First-principles data

Within HSE06-D3(BJ)//r²SCAN+rVV10, the etch step (*O)2SiF2 + F(g) → (*O)SiF3 + *O• (F• breaking the Si-O back bond, from the Si side; once the site has reacted with 1 HF) on alpha-cristobalite SiO2 (101) surface bearing 4.9 F per square nanometre (1.63 nm² surface cell) (remark: not checked against measurements) is found to have an adsorption energy before reaction (negative if bound) of -0.03 eV, a reaction energy (from the separated reactants to the product) of -0.59 eV and a reaction energy (from the separated reactants to the product, at the best site found) of -0.86 eV.
Within rev-vdW-DF2//r²SCAN+rVV10, the etch step (*Si)SiF3 + H2O(g) → *SiH + SiF3(OH)(g) (H2O breaking the last Si-Si back bond) on Si(111) with one H on each top Si atom (1.15 nm² surface cell) (remark: not checked against measurements) is found to have an adsorption energy before reaction (negative if bound) of -0.17 eV, a reaction energy (from the separated reactants to the separated products) of -0.75 eV, a reaction energy (from the separated reactants to the adsorbed products, before desorption) of -0.95 eV and a desorption energy of the gaseous product of 0.20 eV.